First-principles data

Ag3InGa2S6 [C2/m] | DFT (PBEsol) (remark: doubtful: it relaxed to a cell whose proportions differ from the given one's by over 8%) | calculated band gap 0.95 eV